First-principles data

Ti2PSb (P63/mmc), +2% uniaxial strain along [11-20] by MVS -> average DOS within approximately ±0.2 eV of the Fermi level 0.351 states/eV per atom
NiAs-type ScTe (P63/mmc), +0.75% shear strain between [1-100] and [11-20] by MS0 -> average DOS within approximately ±0.2 eV of the Fermi level 0.719 states/eV per atom, strain-induced change in total energy 0.132 meV per atom, tangential stress 0.214 GPa
Ga5CoY (P4/mmm) by DFT-HSE06 -> average DOS within approximately ±0.2 eV of the Fermi level 0.237 states/eV per atom
FeMn5 (Amm2) by DFT-PBEsol -> average DOS within approximately ±0.2 eV of the Fermi level 1.235 states/eV per atom
In3Rh4Sc (Pmmm) by LDA (VWN) -> average DOS within approximately ±0.2 eV of the Fermi level 0.297 states/eV per atom
AgSr5 (P4/mmm), -2% biaxial strain in the (100) plane by HISS -> average DOS within approximately ±0.2 eV of the Fermi level 0.885 states/eV per atom, strain-induced change in total energy 3.848 meV per atom, mean in-plane stress σ∥ (positive = tensile) -0.696 GPa
AlCuPt2 (P2/m) by AM05 -> average DOS within approximately ±0.2 eV of the Fermi level 0.495 states/eV per atom, average Fermi velocity 5.019 10⁵ m/s
Pd6Cu2B (Fm-3m), on the lattice of Pd6Ag2B by DFT-PBEsol -> average DOS within approximately ±0.2 eV of the Fermi level 0.637 states/eV per atom
Ta2WGe2 (P4/mbm), -1.5% biaxial strain in the (001) plane by DFT-PBEsol -> average DOS within approximately ±0.2 eV of the Fermi level 0.526 states/eV per atom, strain-induced change in total energy 7.993 meV per atom, mean in-plane stress σ∥ (positive = tensile) -5.282 GPa
A15 PdV3, +1% uniaxial strain along [111] by DFT-PBEsol -> average DOS within approximately ±0.2 eV of the Fermi level 1.606 states/eV per atom, strain-induced change in total energy 0.725 meV per atom, tension-positive uniaxial stress 1.782 GPa
Sc3Au2Zn2Ge2 (Cm) by r2SCAN+SOC -> average DOS within approximately ±0.2 eV of the Fermi level 0.495 states/eV per atom
Hg5Cu4Mn (P4/mmm), -1.2% biaxial strain in the (001) plane by vdW-DF2 -> average DOS within approximately ±0.2 eV of the Fermi level 0.378 states/eV per atom, DOS spin polarization near EF -26.40 %, largest on-site spin moment 3.829 μ_B
Ag2Al (Cmcm) by DFT (LDA) -> average DOS within approximately ±0.2 eV of the Fermi level 0.272 states/eV per atom
RuNb3 (Pm-3n), +1% uniaxial strain along [111] by WC -> average DOS within approximately ±0.2 eV of the Fermi level 0.733 states/eV per atom
PtGdPO (P4/nmm) by PBEsol+SOC -> average DOS within approximately ±0.2 eV of the Fermi level 0.404 states/eV per atom, largest on-site spin moment 6.704 μ_B, magnitude of the largest atomic orbital magnetic moment 0.041 μ_B
AuMgBaSi2 (I-4m2) by DFT-HSE06 -> average DOS within approximately ±0.2 eV of the Fermi level 0.225 states/eV per atom